With RPBE//r²SCAN+rVV10, we obtain for the reaction Br(g) → Br(surface) on ZrN(100) slab, initially bare, with Br surface coverage of 7.2 atoms per square nanometre (0.84 nm² surface cell) (remark: not checked against measurements) a mean reaction energy (from zero up to this coverage) of -3.01 eV. Calculations on the reaction Hf-O + H2 → Hf-H + H-O of one molecule with one Hf-O bond in glassy HfAl$_2$O$_5$ (at a 2.11 Å Hf–O bond taken as representative, attacked Hf coordinated to 7 O, leaving O to 2 Al and 1 Hf at angles of 100° and 101° to the bond, FS) with r²SCAN+rVV10 (remark: a learned potential made the glass; other bonds change too; the attacked bond doesn't fully break) yield a Bader charge of the attacked Hf of 2.57 e, a Bader charge of the leaving O of -1.46 e, a Bader charge of the molecule's attacking H of -0.66 e and a Bader charge of the transferred H of 0.62 e. With LAK on r²SCAN geometries, we obtain for a Ga atom (bonded to 4 O at 1.82 to 1.89 Å) in amorphous Ga2O3 (defect-free, quenched sample 7) (remark: such values missed their lab check; a learned potential made the glass) a quadrupole coupling C_Q of ⁷¹Ga of -11.0 MHz. Calculations on (CH3)2NNH2 on the (110) surface of molybdenum precovered with 10.7 oxygen atoms per nm² (slab area 1.12 × 10⁻¹⁴ cm² per cell) with r²SCAN+rVV10//rev-vdW-DF2 (remark: the same calculation in rev-vdW-DF2 missed its lab check on clean surfaces; the layer rearranges into a higher form than its reference, and a lower one may exist; the layer has a lower arrangement that the search missed) yield an adsorption energy (negative if bound) of -2.12 eV and a change in adsorption energy from the clean surface (positive if weaker) of -0.15 eV. With DFT (r2SCAN), we obtain for an O atom (bonded to 1 In and 2 Zn; 2.87 Å from the defect) at an O vacancy holding one H (charge -1; as H on metal; the missing O was bonded to 2 In and 2 Zn; nearest metals In at 1.9 Å, Zn at 2.1 Å, Zn at 2.1 Å, In at 2.2 Å and Zn at 3.5 Å) in amorphous InZnO_x (In/Zn = 1/2) (remark: not checked against measurements; a learned potential made the glass; it may ionize in a larger cell; metals trap two of the electrons, and in HSE06 such forms are almost never as stable as charge +1; without the cell's charged background, about 0.2 eV higher per unit of positive charge; with the core hole its sign may differ) an initial-state O 1s binding-energy shift (relative to its element's mean in the defect-free film) of -0.31 eV and an initial-state O 1s binding-energy shift (relative to the same atom without the defect) of -0.01 eV. With PBEsol ΔSCF on r²SCAN+rVV10 geometries, we obtain for a surface W atom (bonded to H and 10 W, and to 2 C of the adsorbate; 0.1 Å above the adsorbate-free surface's top heavy atom; one of 2 alike) beside the adsorbed product of the step ZnEt* → Zn* + Et* (earlier: ZnEt2 dissociates at its bond to Et) on clean W(110) (at a coverage of 0.88/nm²) (remark: its lab check passed, but had no case like this; the product may have lower forms) a core-level W 4f7/2 binding energy (from the Fermi level, calibrated to one measured line) of 31.36 eV and a core-level W 4f7/2 binding-energy shift (relative to the substrate's own line) of -0.03 eV. Calculations on Cu diffusion along the Σ9 (221)[1-10] symmetric tilt grain boundary in fcc Rh with DFT (r2SCAN) (remark: this method missed its lab check) yield an energy of the substitutional Cu above the most stable state of Cu there of 0.00 eV, an energy of the pair of substitutional Cu and a vacancy on Rh sites above the most stable state of Cu there of 1.31 eV and an energy of the Cu interstitial or interstitialcy above the most stable state of Cu there of 0.97 eV. Calculations on F$_\text{O}$-Y$_\text{Zr}$ in zircon-type ZrSiO$_4$ (charge +1, spin 1/2, about C1 symmetry, nucleus: O with 1 Si at 1.66 Å and 2 Zr at 2.23 to 2.28 Å, 2.44 Å from the atom with the most spin) with r²SCAN on HSE06 geometries (remark: the sign means little, as η is near 1) yield a quadrupole coupling eQVzz/h of ¹⁷O of 3.43 MHz. With PBEsol on r²SCAN geometries, we obtain for interstitial K in amorphous Ni$_{55}$W$_{45}$ (starting positions at the largest voids, after relaxation, mean over sites) (remark: not checked against measurements; a learned potential made the glass) a solution energy (against bulk K) of 5.38 eV. With hybrid DFT (HSE06), we obtain for Al on Hf's site next to interstitial Cu in monoclinic HfO2 (P21/c) (charge +3, spin 1/2, about C1 symmetry, nucleus: Hf with 7 O at 2.01 to 2.31 Å, 2.14 Å from the atom with the most spin) (remark: the isotropic part lacks core polarization) an isotropic ¹⁷⁷Hf hyperfine coupling a of -20.2 MHz and an axial ¹⁷⁷Hf hyperfine coupling b (A∥ = a + 2b) of -0.75 MHz. With DD-r²SCAN, we obtain for a Rh$_\text{Sn}$ center in tetragonal rutile SnO$_2$ (lowest-energy configuration for each charge state) (remark: not checked against measurements) a lowest principal value of the elastic dipole (positive if it expands the crystal) (charge -1, Fermi level at the valence band top) of -3.3 eV, a middle principal value of the elastic dipole (positive if it expands the crystal) (charge -1, Fermi level at the valence band top) of -2.9 eV and a highest principal value of the elastic dipole (positive if it expands the crystal) (charge -1, Fermi level at the valence band top) of -1.5 eV. Calculations on the post-reactive complex for RuCl2(CO)3 + Al(CH3)3 → Ru(CH3)Cl(CO)3 + Al(CH3)2Cl (ligand exchange, gas phase) (spin-zero state) with r²SCAN-D4//ωB97X-D3(BJ) (remark: not checked against measurements) yield an enthalpy at 298 K relative to the separated reactants of -239.4 kJ/mol. Calculations on interstitial H (charge +1; 1.2 Å into the amorphous SiO2 from the SiO2/Hf0.5Zr0.5O2 interface nearest the channel's lower face; nearest its centre are H at 0.0 Å, O at 1.0 Å and O at 2.1 Å) in a stack of Hf$_{0.5}$Zr$_{0.5}$O$_2$/SiO$_2$ gate stack on Si(001) with PBEsol on HSE06 geometries (remark: atoms' shifts narrowly missed their lab check; one small model of the interface) yield an initial-state Si 2p binding-energy shift caused by the defect (one atom 2.5 Å from the defect's centre, the higher in value of 2 sorts there) of 0.47 eV, an initial-state O 1s binding-energy shift caused by the defect (one atom 2.6 Å from the defect's centre) of 0.68 eV, an initial-state O 1s binding-energy shift caused by the defect (one atom 2.7 Å from the defect's centre) of 0.44 eV, an initial-state Zr 3d binding-energy shift caused by the defect (one atom 2.7 Å from the defect's centre) of 0.59 eV, an initial-state Si 2p binding-energy shift caused by the defect (one atom 2.9 Å from the defect's centre) of 0.49 eV and an initial-state O 1s binding-energy shift caused by the defect (one atom 3.0 Å from the defect's centre, the lower in value of 2 sorts there) of 0.32 eV. With PBEsol on r²SCAN geometries, we obtain for an Y$_\text{Al}$ center in Mo$_3$Al (Pm$\bar{3}$n) (chemical-potential range limited by precipitation of the pure elements or by vacancies forming spontaneously, without other compounds as competing phases) (remark: not checked against measurements) a solution energy (Mo-rich, Y from bulk Y) of 2.69 eV and a solution energy (Al-rich, Y from bulk Y) of 3.65 eV. With hybrid DFT (HSE06), we obtain for Au on Si's site in 3C-SiC (F-43m) (3C polytype, charge 0, spin 3/2, about Td symmetry, nucleus: Si with 4 C at 1.88 to 1.89 Å, 5.34 Å from the atom with the most spin, mean of 12 alike) (remark: the isotropic part lacks core polarization) an isotropic ²⁹Si hyperfine coupling a of 0.67 MHz and an axial ²⁹Si hyperfine coupling b (A∥ = a + 2b) of -0.12 MHz. With r²SCAN+rVV10, we obtain for a shorted capacitor of tetragonal (P4mm) KNbO3 (001) between VN(001) electrodes (16 cation planes thick, ending in NbO2 below and KO above, rock-salt VN strained to fit the film, started as one domain, polarized away from the top interface) (remark: not checked against measurements; sensitive to the k-mesh; carriers spilled into the film in r2SCAN+rVV10, so barriers and fields reflect a pinned band edge, not the interface) an electric displacement field in the film's middle of 37.2 μC/cm².